Benchmark for KAlSi3O8 (P-1)

Bulk modulus: calculated: DFT-PBEsol 58 GPa; DFT (r2SCAN) 64 GPa | measured: 60 GPa (microcline, single crystal, high-pressure X-ray diffraction); 55.4 GPa (microcline, single crystal, 298 K, adiabatic)
Cohesive energy: calculated: DFT (r2SCAN) 6.21 eV/atom; diffusion Monte Carlo on cohesion (with LDA's fixed nodes) 6.29 eV/atom | measured: 5.8108 eV per atom (microcline, 298 K, thermochemical)
Transverse speed of sound: calculated: r²SCAN, from the elastic constants 3.48 km/s; DFT (r2SCAN) 3.48 km/s | measured: 3260 m/s, or 3.26 km/s (microcline, isotropic average, natural mineral)
Lattice thermal conductivity at 300 K: calculated: Boltzmann equation in r²SCAN 2.2 W/(m K); Slack's formula on r²SCAN's elastic constants 1.9 W/(m K); Boltzmann equation in the hybrid HSE06, by the Boltzmann equation in HSE06 2.36 W/(m K) | measured: 2.47 W/(m K) (thermal conductivity, microcline, bulk mineral average, from water-saturated powder, needle probe)